DFT results

With r2SCAN meta-GGA, we obtain for InBP2 (space group P3m1) (under biaxial strain of +0.75% in the (0001) plane) a strain normal to the (0001) plane of -0.225 %.

Calculations on Ti4GaC3 MAX phase (under biaxial strain of +2% in the (0001) plane) with r2SCAN meta-GGA yield a strain normal to the (0001) plane of -0.969 %.

Calculations on WMo3Se3Te5 (space group P3m1) (under biaxial strain of -1.5% in the (0001) plane) with rev-vdW-DF2 yield a strain normal to the (0001) plane of 0.741 %.

With r2SCAN+rVV10, we obtain for h-BN (under biaxial strain of -4.5% in the (0001) plane) a strain normal to the (0001) plane of -1.058 %.

With GGA-PBEsol, we obtain for Nb4Mo2Co7 (space group R3m) (under biaxial strain of +2.4% in the (0001) plane) a strain normal to the (0001) plane of -1.577 %.

With r2SCAN+rVV10, we obtain for W2V2STe7 (space group P3m1) (+2% biaxial strain in the (0001) plane) a strain normal to the (0001) plane of -1.005 %.

With r2SCAN+rVV10, we obtain for B3N2As (space group R32) (-1.5% biaxial strain in the (0001) plane) a strain normal to the (0001) plane of 0.758 %.

Calculations on CrSn2 (space group P6222) (+1.5% biaxial strain in the (0001) plane) with GGA-PBEsol yield a strain normal to the (0001) plane of -0.722 %.

Calculations on Pt3O8 (space group R-3) (under biaxial strain of +1% in the (0001) plane) with r2SCAN meta-GGA yield a strain normal to the (0001) plane of -0.601 %.

Calculations on Hf2Sn3S4Se6 (space group P3m1) (under biaxial strain of -1.5% in the (0001) plane) with r2SCAN+D3(BJ) yield a strain normal to the (0001) plane of 0.912 %.

Calculations on Mo3VS8 (space group P-6m2) (under biaxial strain of -1.5% in the (0001) plane) with rev-vdW-DF2 yield a strain normal to the (0001) plane of 0.652 %.

With HSE06+D3, we obtain for Ti3PtS8 (space group R-3m) (under biaxial strain of +3% in the (0001) plane) a strain normal to the (0001) plane of -1.620 %.

Calculations on Ga2AlN3 (space group P3m1) (+2% biaxial strain in the (0001) plane) with HSE06 hybrid DFT yield a strain normal to the (0001) plane of -1.015 %.

With r2SCAN+rVV10, we obtain for Hf3SnSe7Te (space group P3m1) (under biaxial strain of +0.8% in the (0001) plane) a strain normal to the (0001) plane of -0.451 %.

Calculations on Na2CrO4 (space group R-3) (-0.5% biaxial strain in the (0001) plane) with r2SCAN meta-GGA yield a strain normal to the (0001) plane of 0.315 %.

With r2SCAN+D3(BJ), we obtain for Ta2GaSe2 (space group R-3m) (under biaxial strain of -0.75% in the (0001) plane) a strain normal to the (0001) plane of 0.690 %.

Calculations on SnGeTe3 (space group P-31m) (under biaxial strain of -1% in the (0001) plane) with r2SCAN+rVV10 yield a strain normal to the (0001) plane of 0.944 %.

Calculations on Sn3Te4 (space group R-3m) (-0.75% biaxial strain in the (0001) plane) with r2SCAN+rVV10 yield a strain normal to the (0001) plane of 0.759 %.

With r2SCAN meta-GGA, we obtain for TiTa5Ge3 (space group R3) (under biaxial strain of +1.6% in the (0001) plane) a strain normal to the (0001) plane of -1.779 %.

Calculations on PtNiCu2Al6 (space group P3m1) (under biaxial strain of +0.5% in the (0001) plane) with r2SCAN meta-GGA yield a strain normal to the (0001) plane of -0.206 %.

Calculations on Mg3Cd3S4Se2 (space group P3m1) (under biaxial strain of +1.5% in the (0001) plane) with HSE06 hybrid DFT yield a strain normal to the (0001) plane of -1.383 %.

Calculations on RaSb2O6 (space group P-31m) (under biaxial strain of +1.5% in the (0001) plane) with HSE06 hybrid DFT yield a strain normal to the (0001) plane of -1.316 %.

Calculations on Sc3TiSn2N2 (space group P3m1) (+1.6% biaxial strain in the (0001) plane) with r2SCAN meta-GGA yield a strain normal to the (0001) plane of -0.775 %.

With r2SCAN meta-GGA, we obtain for Li6UO6 (space group R-3m) (under biaxial strain of +3% in the (0001) plane) a strain normal to the (0001) plane of -1.467 %.

Calculations on Fe3AlN4 (space group R3m) (under biaxial strain of +2.4% in the (0001) plane) with GGA-PBEsol yield a strain normal to the (0001) plane of -2.313 %.

Calculations on SrLa2SnO6 (space group R3) (under biaxial strain of -1% in the (0001) plane) with HSE06 hybrid DFT yield a strain normal to the (0001) plane of 1.310 %.

With GGA-PBEsol, we obtain for VPd3 (space group P6_3/mmc) (under biaxial strain of +1.5% in the (0001) plane) a strain normal to the (0001) plane of -1.141 %.

With HSE06 hybrid DFT, we obtain for SrB2PbO6 (space group R-3) (under biaxial strain of +1.5% in the (0001) plane) a strain normal to the (0001) plane of -1.840 %.

With GGA-PBEsol, we obtain for Y3Ni2MnAl3 (space group P-62m) (under biaxial strain of -1.5% in the (0001) plane) a strain normal to the (0001) plane of 2.039 %.

Calculations on PtMo2Se2Te4 (space group P-6m2) (under biaxial strain of +1% in the (0001) plane) with r2SCAN+rVV10 yield a strain normal to the (0001) plane of -0.816 %.

With r2SCAN meta-GGA, we obtain for AgCO3 (space group R-3c) (under biaxial strain of +1% in the (0001) plane) a strain normal to the (0001) plane of -1.579 %.

With r2SCAN meta-GGA, we obtain for Ag2CeN2 (space group P-3m1) (under biaxial strain of -1.2% in the (0001) plane) a strain normal to the (0001) plane of 1.830 %.